formula	symmetry	functional	remark	result
Zn2V3O8	R-3m	r2SCAN+U	has imaginary modes	most negative phonon frequency -443 cm⁻¹; phonon cutoff frequency 737 cm⁻¹; highest LO phonon frequency at Γ 725 cm⁻¹
Sr4V3O10	Immm	r2SCAN+U	has imaginary modes	most negative phonon frequency -498 cm⁻¹
InSbS2	R-3m	r2SCAN+rVV10	has imaginary modes	most negative phonon frequency -69 cm⁻¹; phonon cutoff frequency 338 cm⁻¹
Ag5F8	C2/m	DFT (r2SCAN)	has imaginary modes	most negative phonon frequency -144 cm⁻¹